{"compound": "ordered Si0.5Ge0.5", "space_group": "Cm", "system": "-0.8% (010) biaxial strain", "method": "DFT (PBE)", "calculated E_g (direct) [eV]": 0.954}